zinc-blende GaP (F-43m), O on P's site next to a vacancy of Ga, charge -1, spin 1/2, about C1 symmetry, nucleus: P with 4 Ga at 2.36 to 2.41 Å, 3.97 Å from the atom with the most spin by r2SCAN on HSE06 geometries => Voronoi spin population of the atom 0.041 electrons
amorphous ternary oxide containing gallium and zinc in a mole ratio of 1 to 5, Zn atom (bonded to 4 O; 2.43 Å from the defect) at an O vacancy (charge 0; the missing O was bonded to 4 Zn; nearest metals Zn at 1.5 Å, Zn at 1.5 Å, Zn at 1.9 Å, Zn at 2.4 Å and Zn at 3.4 Å) by LAK on r2SCAN geometries (remark: such values missed their lab check; a learned potential made the glass) => nuclear quadrupole coupling constant C_Q of ⁶⁷Zn 33.8 MHz
bare (10-10) surface of AlN, etch step *NH2 + *NH → *N + NH3(g) (NH3 forming from NH2 and a neighbouring NH; once the site has reacted with 3 HBr), computational cell spanning 0.93 nm² in the surface plane by r2SCAN+rVV10 => Δμ⊥ per cell (initial surface → TS, outward positive) -0.04 e Å, vacuum-aligned highest occupied level of the product slab, free of gaseous products -6.88 eV, E_LUMO of the reacted slab (E_vac = 0, any gas product removed) -4.43 eV, dipole moment change Δμz per cell (z pointing out of the surface, after minus before the step, any volatile product removed) -0.22 e Å
corundum (aluminum oxide), platinum at an interstitial site (Pt_i), M_tot = 1 μ_B at q = -1, M_tot = 0 μ_B at q = -2, metastable state at q = -2 by DD-r2SCAN (remark: one charge is never the lowest (negative U); such values missed their lab check) => lattice relaxation energy in charge state -1, starting from the relaxed structure of charge state -2 1.57 eV, electron–phonon coupling strength (Huang–Rhys factor) in charge state -1, from the geometry of charge state -2 48, effective phonon frequency ħΩ for charge state -1 in the -1/-2 configuration coordinate diagram 26 meV, lattice relaxation energy in charge state -2, starting from the relaxed structure of charge state -1 1.81 eV, electron–phonon coupling strength (Huang–Rhys factor) in charge state -2, from the geometry of charge state -1 36, effective phonon frequency ħΩ for charge state -2 in the -1/-2 configuration coordinate diagram 44 meV
near-interfacial O_i defect in an a-ZrO2/a-Al2O3 stack, 3.2 Å deep in the amorphous ZrO2 measured from interface #2, number of bonds: 2 to O for charge +2 e, 3 to Zr for charge -2 e by r²SCAN (remark: one site in one model; its depth differs with its charge; the same calculation in HSE06 missed its lab check) => spacing of the (q/q−1) and (q+1/q) charge transition levels, U_eff = ε(q/q−1) − ε(q+1/q), at q = +1 0.20 eV
a free-standing (111) film of 6 cation layers cut from monoclinic (P21/c) ZrO2, bare, doped with 1 Ge for Zr per 49 Å² cell, dopants in the second cation layer by PBEsol on r2SCAN+rVV10 geometries (remark: not checked against measurements) => reaction energy for Ge doping that consumes rutile GeO2 and yields monoclinic ZrO2 0.660 eV per Ge, Δ(E_vac,near − E_vac,far) on doping (faces near to and far from the dopants) 0.12 eV
reaction Ru(cymene)(chd)(g) + 23/2 O3(g) → Ru(s) + 16 CO2(g) + 17/2 H2(g) + 5/2 H2O(g), chd: 1,3-cyclohexadiene, cymene: p-cymene by RPBE//rev-vdW-DF2 (remark: this method missed its lab check, putting depositions too far uphill) => reaction energy without zero-point or thermal corrections -84.51 eV, free energy of reaction, ΔGr, at 200 °C and a partial pressure of 1 bar for each gas -94.59 eV, free energy of reaction, ΔGr, at 300 °C and a partial pressure of 1 bar for each gas -96.47 eV, free energy of reaction, ΔGr, at 400 °C and a partial pressure of 1 bar for each gas -98.35 eV
bare monoclinic HfO2(001), Cl atom (bonded to Hf) of intact adsorbed HfCl4, coverage 0.95 per nm² by r2SCAN ΔSCF on r2SCAN+rVV10 geometries (remark: its lab check passed, but had no case like this; the surface is metastable, as it has a lower form; partly dissociated, with a bond stretched by over 18%; a bond of the surface opens) => Cl 2p3/2 BE (vs. E_vac of the adsorbate-free surface, one-point calibration to experiment) 203.75 eV